DFT results

crystal & symmetry & system & theory & remark & result \\
\hline
reaction Ru(CH2CHCHCH2)(PhEt)* → Ru(CH2CHCHCH2)* + PhEt* on Ru(0001) precovered with 3.8 NH per nm² & - & 1.59 nm² cell, PhEt: ethylbenzene & harmonic transition-state theory on RPBE//rev-vdW-DF2 & may be too fast, as any rise to the separated fragments isn't counted & base-10 logarithm of the reaction probability per incident gas molecule at 300 °C, if not blocked by the layer -13.8 \\
SiO$_2$/Si(001) stack & - & regular Si-Si bond with added F (charge +1; 0.2 Å into the amorphous SiO2 from the interface; nearest its centre are F at 0.1 Å, Si at 1.7 Å and Si at 1.7 Å) in a stack & PBEsol on HSE06 geometries & atoms' shifts narrowly missed their lab check; one small model of the interface & initial-state O 1s BE with the defect minus that without it, for one atom 3.9 Å from the defect center 0.38 eV; initial-state Si 2p BE with the defect minus that without it, for one atom 4.0 Å from the defect center 0.63 eV; initial-state Si 2p BE with the defect minus that without it, for one atom 4.3 Å from the defect center 0.35 eV; initial-state O 1s BE with the defect minus that without it, for one atom 4.5 Å from the defect center 0.52 eV; initial-state O 1s BE with the defect minus that without it, for one atom 4.8 Å from the defect center 0.51 eV; defect-induced initial-state Si 2p binding-energy shift averaged over 2 atoms 4.8 Å from the defect center 0.33 eV \\
Pd-Al compound Pd$_2$Al$_3$ & P$\bar{3}$m1, no. 164 & free-standing [10$\bar{1}$0] nanowire (d = 0.44 nm), 7 atoms per repeat, as Al4Pd3 & r²SCAN & - & broken-bond fraction of the ideal bulk-truncated structure (bulk bonds ≤ 3.08 Å) 57 %; proportion of under-coordinated atoms in the unrelaxed, as-cut geometry 100 % \\
Si-O bond breaking in the organosilicate low-k cluster Si(CH$_3$)$_2$(OH)-OSiH$_3$ by HO$_2$⁻ in aqueous solution, the O-O bond of HO$_2$⁻ staying intact & - & 3 further explicit waters, etchant at 1 mol/L, associative path & PBE0-D3(BJ)/SMD//B3LYP-D4 & this method missed its lab check & activation free energy at 25 °C (largest rise from the reactants or any earlier minimum) 66.8 kJ/mol; log10(k$_{Eyring}$/s⁻¹) per bond at 25 °C with 1 mol/L etchant 1.1 \\
C impurity in a Σ3(110) twist boundary of BCC W & - & interstitial, 1.17 solute atoms per nm² & r²SCAN + Landauer transport & this method missed its lab check on pure metals' clean boundaries; the functionals differ widely on the added resistance; may not be converged & segregation-induced change in GB specific resistance -0.15 fΩ m²; RA 1.36 fΩ m²; average reflection probability R 52.2 %; Landauer G/A 0.3837 ×10¹⁵ S/m² \\
F/NiAl(100) with Al termination, F present as an atomic layer & - & 10.6 F atoms/nm² & BEEF-vdW on rescaled rev-vdW-DF2 geometries & the same calculation in rev-vdW-DF2 missed its lab check on pure metals; the clean slab may be magnetic; metastable, as a structure with a displaced host atom lies lower & reaction energy per F atom for HF(g) → F* + ½ H$_2$(g), negative if exothermic -2.01 eV \\
amorphous In-Ga-Zn oxide (In:Ga:Zn = 2:3:1) & - & O atom (bonded to 2 Ga and 1 Zn; 2.88 Å from the defect) at an O vacancy (charge +2; the missing O was bonded to 1 In and 2 Ga; nearest metals In at 1.9 Å, Ga at 2.5 Å, Ga at 2.6 Å, Ga at 3.0 Å and Ga at 3.3 Å) & r²SCAN & not checked against measurements; a learned potential made the glass; without the cell's charged background, about 0.2 eV higher per unit of positive charge; with the core hole its sign may differ & O 1s XPS binding energy shift (initial-state approximation) referenced to the mean of all O sites in the defect-free film 0.02 eV; initial-state O 1s core-level shift (CLS) from the same atom's binding energy in the pristine structure 0.06 eV \\
m-HfO$_2$ & - & complex of Nb incorporated on the Hf sublattice and Ba incorporated on the Hf sublattice, charge 0, spin 1/2, about C1 symmetry, nucleus: O with 1 O at 2.04 Å and 4 Hf at 2.13 to 2.77 Å, with the most spin & r²SCAN on HSE06 geometries & this charge is never the stable one & C$_Q$(¹⁷O) -6.98 MHz; net spin within the atom's Voronoi cell 0.511 electrons \\
Cu on In's site near the interface of amorphous HfO2 on amorphous In3GaZn2O8 & - & 0.6 Å into the amorphous In3GaZn2O8 from interface 2, at a site bonded to 6 O, Fermi level at the VBM of amorphous In3GaZn2O8, against fcc Cu and tetragonal In & HSE06 & one site in one model; a hybrid's energy for a metal is a doubtful reference; not checked against measurements & E$_{form}$(q = -1) 4.88 eV; E$_{form}$(q = -2) 8.40 eV \\
VN & P-6m2 & Ga on V's site, rich limits set by the pure elements or spontaneous vacancies, ignoring other compounds & RPBE on r²SCAN geometries & not checked against measurements & defect formation energy of dissolved Ga, V-rich chemical potentials, bulk Ga reference 4.57 eV; defect formation energy of dissolved Ga, N-rich chemical potentials, bulk Ga reference 2.62 eV \\
Co-Al compound CoAl & Pm$\bar{3}$m, no. 221 & P interstitial defect, under 1 bar of P2, if no compound forms & r²SCAN+rVV10 on rescaled r²SCAN geometries & not checked against measurements; run without spin, though r2SCAN would give the crystal moments; the small cell strains the interstitial, raising its energy & log10 of the phosphorus solubility (atoms per host atom) at 100 °C -75.7; log10 of the phosphorus solubility (atoms per host atom) at 400 °C -43.8; log10 of the phosphorus solubility (atoms per host atom) at 800 °C -28.9 \\
polar orthorhombic ZrO$_2$ (space group Pca2_1) with 3.12% of the cations replaced by Y and 1.56% of the anions replaced by Cl & - & stress-free, one quasi-random Zr31YO63Cl cell, lowest unconstrained path found for polarization reversal in 32 formula units & HSE06 on r²SCAN+rVV10 geometries & - & calculated E$_{gap}$ (at the transition state) 5.52 eV \\
Pt(111) slab with a p(2×2) array of O adatoms in threefold fcc positions (¼ monolayer) & - & Ru atom (in C9H9O3Ru; bonded to 7 C, and to Pt of the surface) of the adsorbed product of the step Ru(dmbd)(CO)3 → C9H9O3Ru* + H* (Ru(dmbd)(CO)3 dissociates at a C-H bond of one of the diene's methyls; dmbd = 2,3-dimethylbutadiene), coverage 0.94 per nm² & r²SCAN ΔSCF on r²SCAN+rVV10 geometries & its lab check passed, but had no case like this; the program warned about the relaxation's electronic state; its calibration, in a metal, may not carry over; the product may have lower forms; less sure for a transition metal in a compound & Ru 3d5/2 binding energy (referenced to the Fermi level, calibrated to one measured line) 280.51 eV \\
low quartz (SiO$_2$) & - & complex of a H interstitial defect and P incorporated on the Si sublattice, net spin 1 μB at charge -1 and 0 μB at charge -2, in a metastable form at charge -2 & r²SCAN & one charge is never the lowest (negative U); the pair isn't bound at some charges & mass-weighted structural difference ΔQ = (Σ m$_i$ ΔR_i²)^½ between charge states -1 and -2 5.87 amu^½ Å; ΔR$_{max}$ between charge states -1 and -2 0.78 angstrom \\
Ge & - & substitutional Cr dopant, at the measured lattice, charge -1, spin 3/2, about C3v symmetry, nucleus: Ge with 4 Ge at 2.45 to 2.46 Å, 6.17 Å from the atom with the most spin, mean of 6 alike & r²SCAN on HSE06 geometries & may be spin-contaminated; sensitive to the k-mesh; the isotropic part lacks core polarization & isotropic component of the germanium-73 hyperfine tensor 1.16 MHz; anisotropic ⁷³Ge hyperfine coupling constant b (A∥ = a + 2b) 0.31 MHz \\
α-AlF3(01-12) at its sixfold site & - & reaction AlBr* + F* + SiBr4(g) → AlBr2* + SiFBr3(g) at a top Al atom (originally bonded to 6 F), 1.92 nm² cell & HSE06-D3(BJ)//r²SCAN+rVV10 & not checked against measurements; a state may be metastable & ΔE$_{uptake}$ of the ligand 0.36 eV \\
Al(CH$_3$)$_3$ on Al-terminated Ni$_2$Al$_3$(10$\bar{1}$1) & - & - & r²SCAN+rVV10//rev-vdW-DF2 & the same calculation in rev-vdW-DF2 missed its lab check; some starts fell apart, so it may be short-lived & energy of adsorption (negative = exothermic) -1.32 eV; formation energy (reference species: Al(s), CH$_4$(g), H$_2$(g)) 0.86 eV \\
CH$_2$CH(a) → CH$_2$C(a) + H(a) on the Ir(100) facet & - & - & harmonic transition-state theory on optB88-vdW//rev-vdW-DF2 & the same calculation in rev-vdW-DF2 missed its lab check on barriers & log10 of the forward rate constant in s⁻¹ at 200 °C 5.7; log10 of the forward rate constant in s⁻¹ at 300 °C 7.1; log10 of the forward rate constant in s⁻¹ at 400 °C 8.1; log10 of the reverse rate coefficient in s⁻¹ per surface site at 300 °C, for unit coverages of the reacting species 4.6 \\
amorphous Si$_3$N$_4$ surface bearing 4.3 F nm⁻² and 4.3 NH nm⁻² & - & Zr atom (bonded to 4 Cl, and to N of the surface) of intact adsorbed ZrCl4, coverage 0.86 per nm² & r²SCAN+rVV10 & one small patch, and a learned potential made the glass; the surface is metastable, as it has a lower form & shortest Zr–Cl bond 2.34 angstrom; max. Zr-Cl bond distance 2.37 angstrom; adsorbate–surface Zr–N bond length 2.42 angstrom; height relative to the topmost heavy atom of the surface before adsorption 1.6 angstrom \\
gaseous Ti(SiMe3)(OMe)3 & - & name: trimethoxo(trimethylsilyl)titanium & B2GP-PLYP-D3(BJ)//ωB97X-D3(BJ) & not checked against measurements & vertical ionisation energy (VIE) 7.45 eV; adiabatic ionization potential with rearrangement of the cation 5.44 eV; EA_adiab 0.37 eV; vertical detachment energy of the anion 1.24 eV \\
SiH(CH$_3$)$_3$(ads) → Si(CH$_3$)$_3$(ads) + H(ads) on Mo(110) at a Si precoverage of 10.7 nm⁻² & - & 1.12 nm² cell & r²SCAN+rVV10//rev-vdW-DF2 & the same calculation in rev-vdW-DF2 missed its lab check on clean surfaces' barriers; the clean surface's value is doubtful & transition-state energy relative to that on the clean surface, both referenced to the gas phase 0.02 eV \\
magnesium-doped HfO$_2$ in the polar Pca2_1 phase, Mg on 3.12% of cation sites with compensating V_O on 1.56% of O sites & - & (001) film at +2% biaxial strain, one quasi-random Hf31MgO63 cell, uniform polarization reversal with oxygen crossing the cation planes, through Pbcm & PBEsol & the same calculation in r2SCAN+rVV10 missed its lab check; real films switch at far lower fields & intrinsic E$_c$ from the steepest slope of the path (forward) 16.9 MV/cm; intrinsic coercive field for backward switching, from the steepest slope of the energy path 16.9 MV/cm \\
bare TiN(100) & - & adsorbed product of the step AlMe2* → AlMe* + Me* (earlier: AlMe3 monomer dissociates at its bond to Me), coverage 0.86 per nm² & r²SCAN on r²SCAN+rVV10 geometries & the program warned about the relaxation's electronic state; the product may have lower forms & surface work function in the presence of the adsorbate 3.80 eV \\
amorphous In-Zn oxide (In:Zn = 1:5) & - & O atom (bonded to 2 In and 2 Zn; 2.96 Å from the defect) at an O vacancy with one H 2.2 Å away (charge -1; as H on metal; the missing O was bonded to 4 Zn; the metals nearest to the vacant site are Zn at 1.6 Å, Zn at 1.6 Å, Zn at 1.9 Å, Zn at 2.3 Å and Zn at 3.4 Å) & LAK on r²SCAN geometries & such values missed their lab check; a learned potential made the glass; it may ionize in a larger cell; metals trap two of the electrons, and in HSE06 such forms are almost never as stable as charge +1 & C_Q(¹⁷O) 2.77 MHz \\
missing oxygen atom near the interface of o-Hf$_{0.5}$Zr$_{0.5}$O$_2$(100) on a-Al$_2$O$_3$ & - & 3.9 Å into the amorphous Al2O3 from interface 2, at a site bonded to 3 Al & HISS & one site in one model; a metastable level in HSE06; not converged with the cell's size; the same calculation in HSE06 missed its lab check & CTL (+1/0) relative to the o-Hf$_{0.5}$Zr$_{0.5}$O$_2$ VBM 4.20 eV \\
amorphous indium-zinc oxide (1:1 In:Zn) & - & O atom (bonded to 2 In and 2 Zn; 3.12 Å from the defect) at an O vacancy (charge 0; the missing O was bonded to 2 In and 2 Zn; nearest metals In at 1.7 Å, In at 2.0 Å, Zn at 2.1 Å, Zn at 2.5 Å and In at 3.6 Å) & r²SCAN & such values missed their lab check; a learned potential made the glass & C_Q(¹⁷O) 1.95 MHz; EFG tensor asymmetry 0.22 \\
amorphous indium-zinc oxide (1:2 In:Zn) & - & O atom (bonded to 2 In and 2 Zn; 3.85 Å from the defect) at interstitial H (charge -1; as H on metal; nearest metals Zn at 1.8 Å, In at 1.9 Å, In at 2.3 Å, Zn at 2.8 Å and Zn at 3.2 Å) & r²SCAN & not checked against measurements; a learned potential made the glass; usually not the lowest form at this charge; includes a lasting rearrangement of the glass; without the cell's charged background, about 0.2 eV higher per unit of positive charge; with the core hole its sign may differ & O 1s XPS binding energy shift (initial-state approximation) referenced to the mean of all O sites in the defect-free film -0.12 eV; initial-state O 1s core-level shift (CLS) from the same atom's binding energy in the pristine structure -0.24 eV \\
splitting of CH$_3$CH(CH)NCHCNC(CH$_3$)CH$_3$* into CH$_3$C(CH$_3$)NCCHN* + CH$_3$CHCH* on the mixed cobalt/silicon-terminated CoSi$_2$(110) surface & - & - & harmonic transition-state theory on rev-vdW-DF2 & this method missed its lab check on barriers & log10 of the forward rate constant in s⁻¹ at 200 °C 6.2; log10 of the forward rate constant in s⁻¹ at 300 °C 7.5; log10 of the forward rate constant in s⁻¹ at 400 °C 8.4; log10 of the reverse rate coefficient in s⁻¹ per surface site at 300 °C, for unit coverages of the reacting species 2.9 \\
tantalum nitride (Ta$_4$N$_5$) & I4/m, no. 87 & V_Ta–O complex, O next to 3 Ta and 1 N, host N displaced off the lattice sites & PBEsol on rescaled r²SCAN geometries & not checked against measurements & vacancy trapping energy of interstitial oxygen neglecting zero-point energy (positive when trapping is favorable) 1.32 eV; trapping energy of interstitial oxygen at the vacancy (positive if trapping is favourable, including r2SCAN zero-point energy) 1.36 eV \\
gaseous Nb(O)H(OiPr)2⁻ & - & doublet, anion of: hydridodiisopropoxooxoniobium & ωB97X-D3(BJ) & - & Nb partial atomic charge (Hirshfeld) 0.59 e; Hirshfeld charge of the lone O atom attached to the central Nb atom -0.54 e; Hirshfeld charge of the lone H atom attached to the central Nb atom -0.23 e; least positive Hirshfeld charge on one isopropoxo ligand -0.44 e; most positive Hirshfeld charge on one isopropoxo ligand -0.38 e; Hirshfeld ρ$_s$(Nb) 0.85 \\
solid Sc(C12H19N2)(C5H5)2 (C12H19N2 has SMILES CC(C)N=C([N-]C(C)C)C1=CC=CC1) & - & molecular crystal, space group P21/c, 4 formula units per primitive cell, hypothetical packing copied from the Y analogue & PBE0-D4//rev-vdW-DF2 & the same calculation in rev-vdW-DF2 missed its lab check on differences between like compounds & electronic energy change on sublimation (no vibrational terms) 115.5 kJ/mol; enthalpy of sublimation at 298 K, estimated as the static sublimation energy minus 2RT 110.5 kJ/mol; static sublimation energy (D4 dispersion term only) 129.5 kJ/mol \\
free-standing rutile (P42/mnm) GeO$_2$(110) slab with 4 cation layers & - & 2×1 cell, with 2 HF taken up on each face per 36 Å² cell & r²SCAN+rVV10 & not checked against measurements & CN_eff (cation layer 1 from the surface, two-face average) 5.9; CN_eff (cation layer 2 from the surface, two-face average) 6.0 \\